compound & space group & functional & result \\
\hline
SrCa(O$_2$)$_2$ & C2 & the study of doping limits (r2SCAN, against HSE06's band edges) & lowest Fermi level attainable by p-type doping, referenced to the VBM -0.41 eV \\
GeSi11C12 & P31m & the study of doping limits (r2SCAN, against HSE06's band edges) & lowest Fermi level attainable by p-type doping, referenced to the VBM -0.53 eV; n-type pinning energy below the CBM -0.88 eV \\
CsRbSi$_2$Te$_4$ & Fmm2 & the study of doping limits (r2SCAN, against HSE06's band edges) & lowest Fermi level attainable by p-type doping, referenced to the VBM 0.67 eV \\
K$_2$MgHfTe$_4$ & P2/m & the study of doping limits (r2SCAN+rVV10, against HSE06's band edges) & lowest Fermi level attainable by p-type doping, referenced to the VBM 0.36 eV; n-type pinning energy below the CBM -0.16 eV \\
Rb$_2$VPN$_4$ & F$\bar{4}$3m & the study of doping limits (r2SCAN, against HSE06's band edges) & lowest Fermi level attainable by p-type doping, referenced to the VBM -0.24 eV \\
half-Heusler HfNiSn & F$\bar{4}$3m & the study of doping limits (r2SCAN+rVV10, against HSE06's band edges) & lowest Fermi level attainable by p-type doping, referenced to the VBM -0.64 eV; n-type pinning energy below the CBM -1.00 eV \\
BaCa$_2$Te$_3$ & P$\bar{3}$m1 & the study of doping limits (r2SCAN+rVV10, against HSE06's band edges) & lowest Fermi level attainable by p-type doping, referenced to the VBM -0.53 eV; n-type pinning energy below the CBM -1.25 eV \\
Ba$_3$Sr$_2$(O$_2$)$_4$F$_2$ & C2/m & the study of doping limits (r2SCAN, against HSE06's band edges) & lowest Fermi level attainable by p-type doping, referenced to the VBM 0.61 eV; n-type pinning energy below the CBM 2.15 eV \\
Ca$_2$SeS & R$\bar{3}$m & the study of doping limits (r2SCAN+rVV10, against HSE06's band edges) & lowest Fermi level attainable by p-type doping, referenced to the VBM -0.53 eV; n-type pinning energy below the CBM -1.35 eV \\
hexagonal GaTe & P6$_3$/mmc & the study of doping limits (r2SCAN+rVV10, against HSE06's band edges) & lowest Fermi level attainable by p-type doping, referenced to the VBM -1.15 eV \\
Al2CO & Pna21 & the study of doping limits (r2SCAN, against HSE06's band edges) & lowest Fermi level attainable by p-type doping, referenced to the VBM 1.16 eV; n-type pinning energy below the CBM 0.95 eV \\
InPS$_4$ & I$\bar{4}$ & the study of doping limits (r2SCAN, against HSE06's band edges) & lowest Fermi level attainable by p-type doping, referenced to the VBM 0.42 eV \\
Cd2SnGeN4 & I-4 & the study of doping limits (r2SCAN, against HSE06's band edges) & lowest Fermi level attainable by p-type doping, referenced to the VBM 1.48 eV; n-type pinning energy below the CBM -1.91 eV \\
CuSc5O8 & C2 & the study of doping limits (r2SCAN, against HSE06's band edges) & lowest Fermi level attainable by p-type doping, referenced to the VBM -0.41 eV; n-type pinning energy below the CBM 4.48 eV \\
PbZn$_{31}$Te$_{32}$ & P$\bar{4}$3m & the study of doping limits (r2SCAN+rVV10, against HSE06's band edges) & lowest Fermi level attainable by p-type doping, referenced to the VBM -0.67 eV; n-type pinning energy below the CBM 1.13 eV \\
RbZnP & P6$_3$/mmc & the study of doping limits (r2SCAN, against HSE06's band edges) & lowest Fermi level attainable by p-type doping, referenced to the VBM -0.65 eV; n-type pinning energy below the CBM -0.54 eV \\
SmZnAsO & R-3m & the study of doping limits (r2SCAN, against HSE06's band edges) & lowest Fermi level attainable by p-type doping, referenced to the VBM -1.07 eV; n-type pinning energy below the CBM 0.64 eV \\
Ti$_2$Ru$_4$SnGe & P4/mmm & the study of doping limits (r2SCAN, against HSE06's band edges) & lowest Fermi level attainable by p-type doping, referenced to the VBM -1.96 eV; n-type pinning energy below the CBM 0.35 eV \\
In$_4$GaTe$_5$ & Cm & the study of doping limits (r2SCAN+rVV10, against HSE06's band edges) & lowest Fermi level attainable by p-type doping, referenced to the VBM -0.66 eV \\
Sr$_3$GeN$_3$ & R$\bar{3}$ & the study of doping limits (r2SCAN, against HSE06's band edges) & lowest Fermi level attainable by p-type doping, referenced to the VBM -0.02 eV; n-type pinning energy below the CBM -0.41 eV \\
K6MgSi8 & Pa-3 & the study of doping limits (r2SCAN, against HSE06's band edges) & lowest Fermi level attainable by p-type doping, referenced to the VBM 1.82 eV; n-type pinning energy below the CBM 0.06 eV; lower of the n-type and p-type doping limits 0.06 eV \\
Ba2Sr2Zr3O8Se2 & I4/mmm & the study of doping limits (r2SCAN, against HSE06's band edges) & lowest Fermi level attainable by p-type doping, referenced to the VBM 0.13 eV; n-type pinning energy below the CBM -0.01 eV \\
Ca$_2$OSe & Pmmm & the study of doping limits (r2SCAN, against HSE06's band edges) & lowest Fermi level attainable by p-type doping, referenced to the VBM -0.80 eV; n-type pinning energy below the CBM -0.85 eV \\
Ga$_{12}$SbAs$_2$P$_9$ & Cm & the study of doping limits (r2SCAN+rVV10, against HSE06's band edges) & lowest Fermi level attainable by p-type doping, referenced to the VBM -1.27 eV; n-type pinning energy below the CBM 0.03 eV \\